Q: What does vdW-DF2 give for Nb$_2$ZrSe$_4$Te$_2$ (P$\bar{3}$m1)?
A: The average volume per atom is 28.4 Å^3/atom.

Q: What does DFT (PBEsol) give for NbW2AgAl5 (C2) (remark: doubtful: it relaxed to a cell whose proportions differ from the given one's by over 8%)?
A: The DOS within ~0.2 eV of E$_F$ is 0.540 states/eV per atom.

Task: estimate the DFT (PBEsol) result for Ni$_7$Al (Fm$\bar{3}$m).
Answer: ΔE$_f$ -0.21 eV atom⁻¹

Q: What does DFT (PBEsol) give for In3Ga3P2As4 (P3m1) (+0.8% biaxial strain in the (11-20) plane)?
A: The calculated bandgap energy is 0.00 eV.

Q: What does HSE06 hybrid DFT give for Al$_2$SnTe (I$\bar{4}$2d)?
A: The calculated bandgap energy is 1.66 eV.

Task: estimate the HSE06 hybrid DFT result for In$_3$CuAl$_3$Ge$_2$ (P$\bar{6}$2m).
Answer: calculated bandgap energy 0.00 eV

Q: What does DFT-LDA give for Hf$_4$Nb$_4$Mo (I4/mmm)?
A: The DOS within ~0.2 eV of E$_F$ is 1.490 states/eV per atom.

Task: estimate the DFT (PBEsol) result for Ba2Fe2O5 (P4/mmm) (spins parallel).
Answer: magnetic moment per atom 0.75 μ_B/atom

Q: What does DFT (PBEsol) give for cubic perovskite lanthanum titanium trioxide?
A: The DOS within ~0.2 eV of E$_F$ is 0.389 states/eV per atom.

Task: estimate the LAK result for NbWSe$_4$ (Cm) (remark: doubtful: it includes the strain energy of another functional's geometry).
Answer: ΔE$_f$ -0.67 eV atom⁻¹

Task: estimate the DFT-LDA result for ZrPtS$_4$ (C2/m).
Answer: calculated bandgap energy 0.90 eV

Task: estimate the HSE06 hybrid DFT result for KHBr$_2$ (R$\bar{3}$m).
Answer: calculated bandgap energy 5.60 eV